Simulation summary

## Ni2CoIn3 in Cmmm
optB88-vdW results
cell volume per atom: 17.5 Å^3/atom